Computed values

crystal  space group  case  theory  energy of formation [eV]
Ta-Ru-Zn compound Ta₄Ru₅Zn  P4/mmm, no. 123  neutral missing Zn atom, 40 atoms per supercell, pure elements as reference  DFT-PBEsol  1.98